Calculated properties

Calculations on TiNb3Co4Si4 (Pm, monoclinic) with r2SCAN yield an average distance d_avg from Nb to the 10 nearest atoms of 2.726 Å and an average distance d_avg from Ti to the 10 nearest atoms of 2.707 Å.